With PBEsol ΔSCF on r2SCAN+rVV10 geometries, we obtain for a surface Pt atom (bonded to 9 Pt, and to Cl of the adsorbate; level with the adsorbate-free surface's top heavy atom; one of 3 alike) beside the adsorbed product of the step SiCl4 → SiCl3* + Cl* on bare Pt(111) (coverage 0.94 per nm²) (remark: its lab check passed, but had no case like this; the program warned about the relaxation's electronic state; the product may have lower forms) a core-level Pt 4f7/2 binding energy (from the Fermi level, calibrated to one measured line) of 70.93 eV and a core-level Pt 4f7/2 binding-energy shift (relative to the substrate's own line) of -0.14 eV.